Calculations on a Zn atom (bonded to 4 O at 1.94 to 2.02 Å) in a-In-Zn-O (cation ratio In:Zn = 1:2) (defect-free, melt-quenched sample 4) with LAK on r2SCAN geometries (remark: such values missed their lab check; a learned potential made the glass) yield a ⁶⁷Zn quadrupolar coupling constant C_Q of 15.0 MHz. With HSE06 on r2SCAN geometries, we obtain for a Zn atom (bonded to 4 O; 3.47 Å from the defect) at an O vacancy holding one H (charge -1; as H on metal; the missing O was bonded to 1 Ga and 3 Zn; nearest metals Zn at 1.5 Å, Ga at 1.7 Å, Zn at 2.0 Å, Zn at 2.3 Å and Ga at 3.4 Å) in amorphous In-Ga-Zn oxide (In:Ga:Zn = 1:3:6) (remark: such values missed their lab check; a learned potential made the glass; metals trap two of the electrons, and in HSE06 such forms are almost never as stable as charge +1) a ⁶⁷Zn quadrupolar coupling constant C_Q of 16.2 MHz. With LAK on r2SCAN geometries, we obtain for a Zn atom (bonded to 4 O; 3.53 Å from the defect) at interstitial H (charge +1; as a hydroxyl; nearest metals Ga at 2.4 Å, Ga at 2.4 Å, Zn at 2.5 Å, Zn at 2.6 Å and Zn at 2.9 Å) in a-Ga-Zn-O (cation ratio Ga:Zn = 1:1) (remark: such values missed their lab check; a learned potential made the glass) a ⁶⁷Zn quadrupolar coupling constant C_Q of -19.5 MHz. With LAK on r2SCAN geometries, we obtain for a Zn atom (bonded to 4 O; 3.94 Å from the defect) at an O vacancy (charge 0; the missing O was bonded to 2 Ga and 1 Zn; nearest metals Ga at 1.4 Å, Zn at 1.7 Å, Ga at 1.8 Å, Zn at 3.3 Å and Ga at 3.5 Å) in a-Ga-Zn-O (cation ratio Ga:Zn = 2:1) (remark: such values missed their lab check; a learned potential made the glass) a ⁶⁷Zn quadrupolar coupling constant C_Q of 19.9 MHz.